Q: What does r2SCAN + SOC give for Ag3BO3 (silver orthoborate) [R-3c] (remark: The undoped crystal's own electrons and holes change the coefficient by 10 μV/K or more up to 10¹⁸ per cm³ at 900 K, and the second set's often at heavier doping and lower temperature too. Those values hang on the gap, and on giving electrons and holes the same relaxation time. r2SCAN usually makes a gap too narrow. HSE06 gives these bands a gap of 2.20 eV)?
A: The undoped Seebeck coefficient (900 K) is -553 μV/K.

Task: estimate the HSE06 + SOC result for Bi4Te5S [Cm].
Answer: undoped Seebeck coefficient (best conducting, 300 K) -27 μV/K, undoped Seebeck coefficient (best conducting, 600 K) -24 μV/K, undoped Seebeck coefficient (best conducting, 900 K) -23 μV/K, undoped Seebeck coefficient (second, 300 K) -31 μV/K, undoped Seebeck coefficient (second, 600 K) -42 μV/K and undoped Seebeck coefficient (second, 900 K) -42 μV/K

Task: estimate the r2SCAN + SOC result for AgAuF6 [R-3] (remark: The undoped crystal's own electrons and holes change the coefficient by 10 μV/K or more up to 10¹⁸ per cm³ at 600 K and up to 10¹⁹ at 900 K, and the second set's often at heavier doping and lower temperature too. Those values hang on the gap, and on giving electrons and holes the same relaxation time. r2SCAN usually makes a gap too narrow. HSE06 gives these bands a gap of 1.39 eV).
Answer: undoped Seebeck coefficient (a, 600 K) 213 μV/K, undoped Seebeck coefficient (a, 900 K) 105 μV/K, undoped Seebeck coefficient (c, 600 K) 73 μV/K and undoped Seebeck coefficient (c, 900 K) 24 μV/K

Q: What does r2SCAN + SOC give for BaAu2SnSe3S [P1] (remark: The undoped crystal's own electrons and holes change the coefficient by 10 μV/K or more up to 10¹⁸ per cm³ at 900 K, and the second set's often at heavier doping and lower temperature too. Those values hang on the gap, and on giving electrons and holes the same relaxation time. r2SCAN usually makes a gap too narrow. HSE06 gives these bands a gap of 1.29 eV)?
A: The undoped Seebeck coefficient (600 K) is -23 μV/K and the undoped Seebeck coefficient (900 K) is 98 μV/K.

Task: estimate the r2SCAN + SOC result for CaBi2PdO6 [R3] (remark: The undoped crystal's own electrons and holes change the coefficient by 10 μV/K or more up to 10¹⁸ per cm³ at 900 K, and the second set's often at heavier doping and lower temperature too. Those values hang on the gap, and on giving electrons and holes the same relaxation time. r2SCAN usually makes a gap too narrow. HSE06 gives these bands a gap of 2.23 eV).
Answer: undoped Seebeck coefficient (a, 600 K) -690 μV/K, undoped Seebeck coefficient (a, 900 K) -514 μV/K, undoped Seebeck coefficient (c, 600 K) -311 μV/K and undoped Seebeck coefficient (c, 900 K) -324 μV/K

Q: What does r2SCAN + SOC give for B1 scandium arsenide (remark: The undoped crystal's own electrons and holes change the coefficient by 10 μV/K or more up to 10²¹ per cm³ at 300 K, up to 10²¹ at 600 K and up to 10²¹ at 900 K, and the second set's often at heavier doping and lower temperature too. Those values, of which some even have their sign reversed, hang on the overlap, and on giving electrons and holes the same relaxation time. r2SCAN can close a real gap. HSE06 gives these bands no gap)?
A: The undoped Seebeck coefficient (300 K) is -5 μV/K, the undoped Seebeck coefficient (600 K) is -10 μV/K and the undoped Seebeck coefficient (900 K) is -14 μV/K.

Task: estimate the r2SCAN + SOC result for Sr3Te2S [P-3m1].
Answer: undoped Seebeck coefficient (900 K) -436 μV/K

Q: What does r2SCAN + SOC give for Ba2ZnBiP [P2_1/m] (remark: The undoped crystal's own electrons and holes change the coefficient by 10 μV/K or more up to 10¹⁸ per cm³ at 600 K and up to 10¹⁹ at 900 K, and the second set's often at heavier doping and lower temperature too. Those values hang on the gap, and on giving electrons and holes the same relaxation time. r2SCAN usually makes a gap too narrow. HSE06 gives these bands a gap of 0.64 eV)?
A: The undoped Seebeck coefficient (300 K) is 361 μV/K, the undoped Seebeck coefficient (600 K) is 177 μV/K and the undoped Seebeck coefficient (900 K) is 113 μV/K.